{"compound": "Ca₂FP", "space_group": "No. 59", "system": "+3% biaxial strain in (001), no Poisson relaxation", "method": "PBEsol+D3", "remark": "without LO-TO splitting", "highest-frequency Γ mode without LO–TO splitting [cm⁻¹]": 320}
{"compound": "rock-salt SSc", "system": "uniaxial ε_[001] = -2.25%, ε_⊥ = 0", "method": "r2SCAN meta-GGA", "remark": "without LO-TO splitting", "highest-frequency Γ mode without LO–TO splitting [cm⁻¹]": 364}
{"compound": "CdSSeZn", "space_group": "No. 8", "system": "biaxial ε_∥ = +1%, (001) plane", "method": "BLYP+D3(BJ)", "V/N [Å³ per atom]": 24.4}
{"compound": "Cs2LiAlCl6", "space_group": "Fm-3m", "method": "GGA-PBEsol", "enthalpy of formation [eV atom⁻¹]": -1.87}